Al2CoF9 (C2/m, monoclinic) by r²SCAN+U → mean atoms-in-molecules (AIM) charge on Co 2.10 e, mean atoms-in-molecules (AIM) charge on Al 2.66 e, mean atoms-in-molecules (AIM) charge on F -0.82 e
MgCrF4 (C2/c) by r²SCAN+U → mean atoms-in-molecules (AIM) charge on Mg 1.80 e, mean atoms-in-molecules (AIM) charge on Cr 1.60 e, mean atoms-in-molecules (AIM) charge on F -0.85 e
GaRh5V2 (Pbam, orthorhombic) by r2SCAN → EFG tensor eigenvalue Vzz for V -0.88 ×10²¹ V/m², (Vxx − Vyy)/Vzz at the V site 0.58, magnitude of the V quadrupole coupling constant 1.11 MHz, highest pure quadrupole resonance frequency of vanadium 0.230 MHz, EFG tensor eigenvalue Vzz for Ga 3.49 ×10²¹ V/m², (Vxx − Vyy)/Vzz at the Ga site 0.02
SnIn2Au2 (Cmcm, orthorhombic) by r2SCAN → mean atoms-in-molecules (AIM) charge on Au -0.90 e, mean atoms-in-molecules (AIM) charge on In 0.62 e, mean atoms-in-molecules (AIM) charge on Sn 0.55 e
Pr2(C2O4)(HPO3)2·4H2O (P-1, triclinic) by r2SCAN → ΔHf -1.77 eV per atom
Ca3NF3 (Pm-3m, cubic) by r2SCAN → conduction-band effective mass 0.52 m_0
NpCeLi2S4 (P2/m, monoclinic) by r2SCAN → nearest-neighbour bond length d(Li–S) 2.78 Å, nearest-neighbour bond length d(Np–S) 2.82 Å, nearest-neighbour bond length d(Ce–S) 2.84 Å
MnNaF4 (P21/c, monoclinic) by r²SCAN+U shifted to the HSE06 gap → zero-frequency electronic refractive index 1.51, ε_inf 2.28, refractive index at 589 nm 1.53, static electronic birefringence 0.048, refractive-index anisotropy at 589 nm 0.044, V-number 26
GaNa2CsF6 (R3, rhombohedral) by r2SCAN → mean atoms-in-molecules (AIM) charge on Cs 0.92 e, mean atoms-in-molecules (AIM) charge on Na 0.91 e, mean atoms-in-molecules (AIM) charge on Ga 2.18 e, mean atoms-in-molecules (AIM) charge on F -0.82 e
TcOF3 (P212121, orthorhombic) by r²SCAN shifted to the HSE06 gap → zero-frequency electronic refractive index 2.95, ε_inf 8.72, static electronic birefringence 1.494, refractive-index anisotropy at 589 nm 0.337, absorption threshold for vertical transitions at α = 1 μm⁻¹ 1.56 eV, calculated excess of the optical onset over the energy gap 0.03 eV
AuTiZr2 (P42/mmc, tetragonal) by r2SCAN → Bader volume averaged over Zr sites 17.2 Å³, Bader volume averaged over Ti sites 14.5 Å³, Bader volume averaged over Au sites 29.2 Å³
Tl4WF7 (C2/m) by r²SCAN+U → T_ord (mean field) 118 K, Curie–Weiss θ -118 K, magnon bandwidth 20 meV, spin-wave velocity along the fastest direction 13 km s⁻¹
Pt7Ge2B2 (Cmmm, orthorhombic) by r2SCAN → ΔHf -0.28 eV per atom
C12H12NaO12Y (C2221, orthorhombic) by r²SCAN+rVV10 shifted to the HSE06 gap → zero-frequency electronic refractive index 1.68, ε_inf 2.82, refractive index at 589 nm 1.71, static electronic birefringence 0.205, refractive-index anisotropy at 589 nm 0.243, V-number 25
AuCuLa4 (Pnma, orthorhombic) by r2SCAN → density of states at the Fermi level with spin-orbit coupling 1.01 per eV per atom
Ru4MnTi5 (P4/mmm, tetragonal) by r2SCAN → magnetization 0.045 T, spin polarisation at the Fermi level -37 %
CoCsIO6 (P312, trigonal) by r²SCAN shifted to the HSE06 gap → zero-frequency electronic refractive index 1.93, ε_inf 3.71, refractive index at 589 nm 1.99, static electronic birefringence 0.178, refractive-index anisotropy at 589 nm 0.218, V-number 17
In2Ba5P6 (Pbam, orthorhombic) by r²SCAN+rVV10 → V/N 29.9 Å³ per atom
Fe2CoF8 (I-42m, tetragonal) by HSE06 → highest Fe on-site moment magnitude within atom-centered spheres 4.08 Bohr magnetons, highest Co on-site moment magnitude within atom-centered spheres 2.61 Bohr magnetons
ZnPd2La (R-3m, rhombohedral) by r2SCAN → bulk modulus 88 GPa
Nb3InS6 (P63/mcm, hexagonal) by r2SCAN → ε2^inter(0.5 eV) 6.7, ε2^inter(0.75 eV) 11, ε2^inter(1 eV) 6.9, ε2^inter(1.25 eV) 5.3, ε2^inter(1.5 eV) 2.2, ε2^inter(2 eV) 6.0
Mn2CoSe4 (C2/m, monoclinic) by r2SCAN → elastic constant C44 32.3 GPa, elastic constant C55 32.5 GPa, elastic constant C66 24.4 GPa, elastic constant C15 -6.9 GPa, elastic constant C25 4.5 GPa, elastic constant C35 1.4 GPa
Ra2NiSb2 (C2/m) by r²SCAN+rVV10 → Ni 3d orbital occupancy per atom 9.0, occupied Ni 3d band center relative to the Fermi level -1.15 eV, Sb 5s orbital occupancy per atom 1.8, occupied Sb 5s band center relative to the Fermi level -8.72 eV, Sb 5p orbital occupancy per atom 4.4, occupied Sb 5p band center relative to the Fermi level -1.99 eV
Sr2Pt3AuGe4 (P-4m2) by r2SCAN → mean atoms-in-molecules (AIM) charge on Sr 1.43 e, mean atoms-in-molecules (AIM) charge on Pt -1.10 e, mean atoms-in-molecules (AIM) charge on Au -0.67 e, mean atoms-in-molecules (AIM) charge on Ge 0.28 e